First-principles data

gas-phase dissociation MoMeCl4 → MoMeCl3 + Cl by ωB97M-V//ωB97X-D3(BJ) (remark: not checked against measurements) -> dissociation energy at 0 K 2.00 eV
gas-phase dissociation AsCl2(OEt) → AsCl2 + OEt by B2GP-PLYP-D3(BJ)//ωB97X-D3(BJ) (remark: not checked against measurements; a structure keeps a stray imaginary mode) -> dissociation energy at 0 K 3.23 eV
gas-phase dissociation TaCl4(StBu) → TaCl4 + StBu by r2SCAN-D4//ωB97X-D3(BJ) (remark: not checked against measurements) -> dissociation energy at 0 K 2.79 eV
AlI + I channel of gas-phase AlI2 dissociation by B2GP-PLYP-D3(BJ)//ωB97X-D3(BJ) (remark: not checked against measurements) -> dissociation energy at 0 K 1.70 eV
gas-phase dissociation SnMe3(CH2tBu) → SnMe3 + CH2tBu by PBE0-D3(BJ)//ωB97X-D3(BJ) (remark: not checked against measurements) -> dissociation energy at 0 K 2.77 eV
gas-phase SbCl2(SH) fragmentation yielding SbCl2 and SH by PBE0-D3(BJ)//ωB97X-D3(BJ) (remark: not checked against measurements) -> dissociation energy at 0 K 2.59 eV
gas-phase dissociation Rh(Me-amd)(C2H4)2 → Rh(Me-amd)(C2H4) + C2H4, Me-amd: N,N'-dimethylacetamidinato by B2GP-PLYP-D3(BJ)//ωB97X-D3(BJ) (remark: not checked against measurements) -> dissociation energy at 0 K 1.78 eV
CHF2CH2 + H channel of gas-phase CH3CHF2 dissociation, parent molecule: 1,1-difluoroethane by ωB97M-V//ωB97X-D3(BJ) (remark: not checked against measurements) -> dissociation energy at 0 K 4.44 eV
the gas-phase dissociation AuMe3 → AuMe2 + CH3 by ωB97M-V//ωB97X-D3(BJ) (remark: not checked against measurements) -> dissociation energy at 0 K 1.75 eV
SiI3 + Br channel of gas-phase SiBrI3 dissociation by PBE0-D3(BJ)//ωB97X-D3(BJ) (remark: not checked against measurements) -> dissociation energy at 0 K 3.50 eV
the gas-phase dissociation AlFI2 → AlI2 + F by PBE0-D3(BJ)//ωB97X-D3(BJ) (remark: not checked against measurements) -> dissociation energy at 0 K 6.17 eV
the gas-phase dissociation RhH(CO) → Rh(CO) + H by PBE0-D3(BJ)//ωB97X-D3(BJ) (remark: not checked against measurements) -> dissociation energy at 0 K 2.70 eV
gas-phase dissociation GeCl(OEt) → Ge(OEt) + Cl by PBE0-D3(BJ)//ωB97X-D3(BJ) (remark: not checked against measurements) -> dissociation energy at 0 K 4.29 eV
gas-phase dissociation TiCl2(NMe2) → TiCl(NMe2) + Cl by r2SCAN-D4//ωB97X-D3(BJ) (remark: not checked against measurements) -> dissociation energy at 0 K 4.98 eV
gas-phase dissociation GeMe3(OPh) → GeMe2(OPh) + CH3 by B2GP-PLYP-D3(BJ)//ωB97X-D3(BJ) (remark: not checked against measurements) -> dissociation energy at 0 K 3.38 eV
P(NH2) + H channel of gas-phase PH(NH2) dissociation by B2GP-PLYP-D3(BJ)//ωB97X-D3(BJ) (remark: not checked against measurements; a structure keeps a stray imaginary mode; a ground state's spin is unsure) -> dissociation energy at 0 K 3.15 eV
the gas-phase dissociation TiF2(NH3) → TiF2 + NH3 by CCSD(T)//ωB97X-D3(BJ) (remark: not checked against measurements) -> dissociation energy at 0 K 1.25 eV
gas-phase dissociation Hf(CF3)(OMe)3 → Hf(CF3)(OMe)2 + OCH3 by ωB97M-V//ωB97X-D3(BJ) (remark: not checked against measurements) -> dissociation energy at 0 K 5.44 eV
BH2(CO) + H channel of gas-phase BH3(CO) dissociation by ωB97M-V//ωB97X-D3(BJ) (remark: not checked against measurements) -> dissociation energy at 0 K 3.30 eV
Ru(CO)2 + F channel of gas-phase RuF(CO)2 dissociation by B2GP-PLYP-D3(BJ)//ωB97X-D3(BJ) (remark: not checked against measurements) -> dissociation energy at 0 K 4.57 eV
the gas-phase dissociation RuMeF2 → RuMeF + F by CCSD(T)//ωB97X-D3(BJ) (remark: not checked against measurements) -> dissociation energy at 0 K 4.68 eV
gas-phase dissociation SnMe3(acac) → SnMe3 + acac, acac: acetylacetonato by B2GP-PLYP-D3(BJ)//ωB97X-D3(BJ) (remark: not checked against measurements) -> dissociation energy at 0 K 3.39 eV
gas-phase dissociation GaMe(NCO) → Ga(NCO) + CH3 by B2GP-PLYP-D3(BJ)//ωB97X-D3(BJ) (remark: not checked against measurements) -> dissociation energy at 0 K 0.90 eV
gas-phase dissociation Rh(EtCp)(C2H4) → Rh(EtCp) + C2H4 by B2GP-PLYP-D3(BJ)//ωB97X-D3(BJ) (remark: not checked against measurements) -> dissociation energy at 0 K 2.27 eV
the gas-phase dissociation InMe2(NH3) → InMe(NH3) + CH3 by B2GP-PLYP-D3(BJ)//ωB97X-D3(BJ) (remark: not checked against measurements) -> dissociation energy at 0 K 1.16 eV
NHBr + Br channel of gas-phase NHBr2 dissociation by r2SCAN-D4//ωB97X-D3(BJ) (remark: not checked against measurements) -> dissociation energy at 0 K 1.53 eV
gas-phase dissociation Sb(vinyl)3 → Sb(vinyl)2 + C2H3 by B2GP-PLYP-D3(BJ)//ωB97X-D3(BJ) (remark: not checked against measurements) -> dissociation energy at 0 K 2.74 eV
RhCl + H channel of gas-phase RhHCl dissociation by PBE0-D3(BJ)//ωB97X-D3(BJ) (remark: not checked against measurements) -> dissociation energy at 0 K 2.45 eV
SiClI2 + Cl channel of gas-phase SiCl2I2 dissociation by r2SCAN-D4//ωB97X-D3(BJ) (remark: not checked against measurements) -> dissociation energy at 0 K 4.27 eV
gas-phase dissociation TeEtF → TeF + C2H5 by PBE0-D3(BJ)//ωB97X-D3(BJ) (remark: not checked against measurements) -> dissociation energy at 0 K 2.21 eV
the gas-phase dissociation MoO2F → MoO2 + F by r2SCAN-D4//ωB97X-D3(BJ) (remark: not checked against measurements) -> dissociation energy at 0 K 5.94 eV
gas-phase B(OH)3 fragmentation yielding B(OH)2 and OH by r2SCAN-D4//ωB97X-D3(BJ) (remark: not checked against measurements) -> dissociation energy at 0 K 6.03 eV